Computed values

formula; symmetry; case; method; result
tetragonal Mg4ZrAg5; P4/mmm; -; PBEsol; lowest optical-branch frequency at the BZ center (negative for an imaginary mode) 50.54 cm^-1
monoclinic Hg3Zn5SSe7; Pm; In_Hg center (next to 4 Se), 1 out of 6; r²SCAN; "unit-cell parameter a 8.287 Å; cell length b 4.110 Å; unit cell dimension c 12.43 Å; avg. dopant–NN distance (4 neighbors) 2.631 Å; relative change in mean atomic volume 1.143 %"